Relaxed structures from a DFT study of the aqueous half-reaction [Cu(C4H2O4)(H2O)3] + e⁻ ⇌ [Cu(C4H2O4)(H2O)3]⁻; ligand, in any protonation state: maleate

They can include metastable forms and fragments. Learned potentials proposed many of the starting structures.

A dissolved species (4 C, 1 Cu, 4 H and 5 O atoms, charge -1, singlet), relaxed in B3LYP-D4 in a continuum of water:
14
pbc="F F F"
Cu -0.256 -0.632 3.205
O -0.246 0.546 1.733
C -0.072 0.177 0.527
O 0.118 -1.019 0.183
C -0.111 1.288 -0.474
C 0.028 1.246 -1.814
C 0.266 0.103 -2.749
O 0.356 0.328 -3.955
O 0.377 -1.122 -2.287
H -0.28 2.27 -0.024
H -0.039 2.196 -2.35
O -0.298 -1.651 4.74
H -0.124 -2.578 4.519
H 0.279 -1.151 -1.254

A dissolved species (4 C, 1 Cu, 6 H and 6 O atoms, charge -1, singlet), relaxed in B3LYP-D4 in a continuum of water:
17
pbc="F F F"
Cu -0.669 -1.727 -0.918
O 0.032 0.022 -1.271
C -0.636 1.081 -0.998
O -1.877 1.142 -0.893
C 0.168 2.342 -0.847
C 0.986 2.615 0.181
C 1.253 1.691 1.341
O 2.383 1.786 1.892
O 0.336 0.891 1.701
H 0.037 3.078 -1.649
H 1.546 3.555 0.185
O -0.26 -1.711 1.365
O -1.424 -3.546 -1.014
H -1.084 -4.159 -0.34
H 0.497 -2.269 1.597
H -1.33 -4.01 -1.862
H 0.042 -0.781 1.527

A dissolved species (4 C, 1 Cu, 4 H and 5 O atoms, charge -1, singlet), relaxed in B3LYP-D4 in a continuum of water:
14
pbc="F F F"
Cu -2.927 0.15 1.36
O -0.142 1.021 0.428
C -0.438 -0.163 0.115
O -1.551 -0.712 0.402
C 0.514 -1.042 -0.633
C 1.756 -0.779 -1.084
C 2.599 0.454 -1.005
O 3.72 0.445 -1.511
O 2.145 1.531 -0.403
H 0.118 -2.041 -0.827
H 2.274 -1.586 -1.609
O -4.276 0.986 2.297
H 1.188 1.385 -0.029
H -4.979 0.351 2.497

A dissolved species (4 C, 1 Cu, 4 H and 5 O atoms, charge -1, singlet), relaxed in B3LYP-D4 in a continuum of water:
14
pbc="F F F"
Cu -0.423 0.306 1.501
O 1.449 0.077 1.06
C 1.979 -0.529 0.061
O 3.199 -0.805 0.011
C 1.137 -0.95 -1.109
C 0.148 -0.263 -1.704
C -0.403 1.101 -1.359
O -0.126 2.031 -2.153
O -1.151 1.213 -0.338
H 1.467 -1.885 -1.574
H -0.291 -0.687 -2.616
O -2.034 0.378 2.659
H -2.077 -0.268 3.383
H -2.873 0.283 2.177

A dissolved species (4 C, 1 Cu, 6 H and 6 O atoms, charge -1, singlet), relaxed in B3LYP-D4 in a continuum of water:
17
pbc="F F F"
Cu -0.852 -1.055 -1.656
O -1.846 -0.612 1.458
C -1.012 0.239 1.011
O -0.996 0.641 -0.189
C 0.029 0.751 1.954
C 1.205 1.262 1.553
C 1.66 1.443 0.122
O 1.639 2.606 -0.344
O 2.09 0.412 -0.485
H -0.183 0.64 3.021
H 1.93 1.591 2.308
O -2.385 -1.923 -0.765
O 0.753 -0.43 -2.58
H 1.359 -0.07 -1.86
H -2.328 -1.509 0.155
H 1.264 -1.101 -3.059
H -2.328 -2.884 -0.646

A dissolved species (4 C, 1 Cu, 8 H and 7 O atoms, charge -1, singlet), relaxed in B3LYP-D4 in a continuum of water:
20
pbc="F F F"
Cu -0.636 -0.185 1.015
O -1.443 -1.297 -0.417
C -0.933 -1.769 -1.487
O -1.609 -2.218 -2.439
C 0.566 -1.879 -1.605
C 1.458 -0.878 -1.648
C 1.133 0.583 -1.514
O 1.956 1.277 -0.84
O 0.076 1.036 -2.037
H 0.926 -2.911 -1.693
H 2.523 -1.118 -1.716
O -1.689 -0.093 2.947
O -1.38 1.907 0.108
O 1.264 0.453 1.664
H -1.07 -0.047 3.693
H 1.678 0.828 0.847
H -0.882 1.762 -0.733
H 1.202 1.193 2.288
H -2.221 0.716 3.021
H -0.919 2.639 0.545

A dissolved species with 12 outer waters (4 C, 1 Cu, 30 H and 18 O atoms, charge -1, singlet), relaxed in B3LYP-D4 in a continuum of water:
53
pbc="F F F"
Cu -1.497 -0.68 -0.771
O -0.733 1.064 -0.81
C -1.235 2.164 -1.238
O -2.239 2.234 -1.981
C -0.568 3.42 -0.79
C 0.174 3.535 0.322
C 0.52 2.451 1.309
O 1.735 2.125 1.376
O -0.389 1.988 2.059
H -0.757 4.304 -1.404
H 0.61 4.51 0.568
O -1.113 -0.778 1.619
O -1.964 -2.542 -1.077
H -1.429 -3.106 -0.447
H -0.244 -1.211 1.484
H -1.662 -2.802 -1.997
H -0.886 0.157 1.789
O -1.048 -3.073 -3.505
H -0.836 -4.008 -3.645
H -0.175 -2.6 -3.527
O 1.294 -1.675 -3.558
H 2.066 -2.252 -3.658
H 1.474 -1.146 -2.739
O 2.434 -0.085 2.762
H 2.182 0.729 2.249
H 1.836 -0.037 3.537
O 1.431 -1.884 0.937
H 1.528 -1.339 0.118
H 1.835 -1.332 1.649
O -0.418 -3.892 0.64
H 0.003 -4.674 0.252
H 0.313 -3.246 0.791
O 4.907 -0.343 1.547
H 4.992 -1.251 1.219
H 4.105 -0.354 2.115
O -3.087 2.192 1.542
H -3.237 1.545 0.838
H -2.112 2.162 1.694
O 3.73 1.35 -0.38
H 4.217 0.761 0.24
H 3.064 1.792 0.193
O 1.678 -0.228 -1.279
H 2.483 0.305 -1.059
H 0.921 0.381 -1.138
O -4.716 -2.85 -0.709
H -3.745 -2.78 -0.844
H -4.92 -3.782 -0.873
O 0.313 0.703 4.434
H 0.045 1.17 3.607
H -0.37 0.03 4.568
O -3.316 4.627 -2.78
H -4.272 4.477 -2.777
H -2.926 3.772 -2.474

A dissolved species with 12 outer waters (4 C, 1 Cu, 28 H and 17 O atoms, charge -1, singlet), relaxed in B3LYP-D4 in a continuum of water:
50
pbc="F F F"
Cu -0.248 -2.474 1.124
O 1.636 -2.755 0.744
C 2.101 -2.668 -0.449
O 3.25 -2.265 -0.714
C 1.257 -3.134 -1.605
C 0.236 -2.482 -2.182
C -0.319 -1.171 -1.724
O -0.854 -0.428 -2.609
O -0.244 -0.858 -0.505
H 1.616 -4.065 -2.06
H -0.207 -2.891 -3.094
O -2.025 -2.428 1.893
H -1.985 -2.012 2.799
H -2.653 -1.874 1.354
O -0.406 1.371 1.027
H -0.458 0.573 0.443
H 0.432 1.796 0.722
O 0.321 0.325 3.476
H 0.033 0.72 2.617
H 1.134 -0.181 3.248
O -0.887 -1.05 -5.269
H -1.181 -0.233 -5.698
H -0.87 -0.834 -4.304
O 3.596 0.337 0.362
H 3.324 0.042 1.258
H 3.558 -0.5 -0.146
O 1.834 2.349 -0.233
H 2.463 1.591 -0.135
H 1.342 2.224 -1.079
O 2.611 -1.012 2.627
H 2.346 -1.73 2.001
H 3.228 -1.42 3.252
O 0.063 2.22 -2.381
H -0.257 1.297 -2.486
H -0.642 2.649 -1.855
O -1.993 2.946 -0.52
H -1.48 2.461 0.177
H -2.368 3.73 -0.092
O -3.181 0.671 -1.591
H -2.895 1.532 -1.213
H -2.356 0.307 -1.991
O -1.664 -1.305 4.289
H -2.385 -0.742 4.609
H -0.933 -0.677 4.033
O 2.913 4.858 0.026
H 2.525 3.953 -0.06
H 2.455 5.25 0.784
O -3.794 -1.04 0.432
H -3.549 -0.397 -0.286
H -4.441 -0.574 0.982

A dissolved species with 12 outer waters (4 C, 1 Cu, 32 H and 19 O atoms, charge -1, singlet), relaxed in B3LYP-D4 in a continuum of water:
56
pbc="F F F"
Cu 1.059 0.042 0.88
O -0.477 -1.245 0.567
C -1.549 -1.36 1.239
O -1.623 -1.177 2.488
C -2.78 -1.72 0.474
C -3.028 -1.221 -0.746
C -2.142 -0.234 -1.462
O -1.495 -0.629 -2.467
O -2.142 0.962 -1.039
H -3.505 -2.373 0.966
H -3.944 -1.497 -1.278
O 1.019 -0.6 3.067
O -0.034 1.977 0.512
O 2.799 0.515 -0.093
H 1.101 0.1 3.733
H 0.062 -0.847 3.043
H 0.637 2.506 0.023
H -0.723 1.711 -0.134
H 2.732 1.46 -0.371
H 3.573 0.441 0.526
O 2.093 3.038 -0.868
H 2.542 3.89 -0.767
H 1.798 2.976 -1.82
O 1.136 2.564 -3.323
H 0.176 2.753 -3.191
H 1.203 1.586 -3.202
O 3.278 -2.177 2.361
H 3.138 -2.374 1.403
H 2.457 -1.726 2.648
O 3.06 -2.497 -0.4
H 2.158 -2.834 -0.633
H 3.025 -1.546 -0.597
O -1.563 2.941 -2.84
H -1.763 2.222 -2.188
H -1.756 3.765 -2.367
O 0.509 -3.39 -0.807
H 0.083 -2.637 -0.337
H 0.053 -3.411 -1.679
O -3.644 1.827 1.154
H -3.179 1.467 0.363
H -2.914 1.97 1.796
O -1.051 -3.225 -3.106
H -0.583 -3.19 -3.954
H -1.281 -2.282 -2.902
O -1.416 1.795 2.897
H -0.815 1.959 2.138
H -1.48 0.823 2.932
O 4.77 0.028 1.685
H 4.807 0.658 2.421
H 4.303 -0.768 2.047
O 1.236 -0.138 -2.73
H 0.279 -0.294 -2.562
H 1.656 -0.122 -1.854
O -4.264 -0.244 3.035
H -3.383 -0.669 2.977
H -4.209 0.449 2.343
